Computed values

[r2SCAN] LuAl3C3 [P63/mmc]: magnetic moment = 0.00 μB per atom
[HSE06] zinc tin nitride [P3m1]: magnetic moment = 0.00 μB per atom
[r2SCAN] YFe5B2 [P4/mmm] (remark: the magnetic order is undecided): magnetic moment = 0.33 μB per atom
[vdW-DF-cx] antimony oxysulfide [P4/nmm]: magnetic moment = 0.00 μB per atom
[r2SCAN] La2Pd15Cd2 [R-3m]: magnetic moment = 0.00 μB per atom
[r2SCAN] Cd4O3Se [I-42m]: magnetic moment = 0.00 μB per atom
[r2SCAN] Ba3Cr2O8 [R-3m] (remark: the magnetic order is undecided): magnetic moment = 0.00 μB per atom
[r2SCAN] ordered Hf0.5Zr2.5Si2 [Amm2]: magnetic moment = 0.00 μB per atom
[r2SCAN] LiSc4Ge4 [Pnma]: magnetic moment = 0.00 μB per atom
[r2SCAN+D4] Sc4Ir3 [R-3m]: magnetic moment = 0.00 μB per atom
[r2SCAN] Y2Ni2Al [Immm]: magnetic moment = 0.00 μB per atom
[HSE06] La4Si3 [I-43d]: magnetic moment = 0.00 μB per atom
[r2SCAN] LaNi2Ge2 [C2/c]: magnetic moment = 0.00 μB per atom
[r2SCAN] Zr3TlS [Cmcm]: magnetic moment = 0.00 μB per atom
[r2SCAN] BaCa2Ge4 [Immm]: magnetic moment = 0.00 μB per atom
[r2SCAN] Ca6Mg2N [Fm-3m] (remark: the magnetic order is undecided): magnetic moment = 0.11 μB per atom